At the r2SCAN+rVV10 level, HCl/Si(100) at a coverage of 0.8 HCl per nm², starting from the clean p(2×2) buckled-dimer surface (periodic surface cell, 1.18 nm² in area) (remark: from a provisional projection) shows a mean ICOHP per H–Si bond, added H with 1 Si neighbours of -6.09 eV and an avg. H-Si bond order from ICOBI, added H on 1 Si of 0.94.